Computed values

Q: What does HSE06 hybrid DFT give for monoclinic C6H9N3O5S in Cc, No. 9?
A: The calculated band gap Eg is 5.3 eV.

Q: What does r2SCAN meta-GGA give for monoclinic Mg2Zr3TaN6 in C2/m, No. 12?
A: The N(EF) including spin-orbit coupling is 0.28 per eV per atom and the cohesive energy including spin-orbit coupling is 6.30 eV atom⁻¹.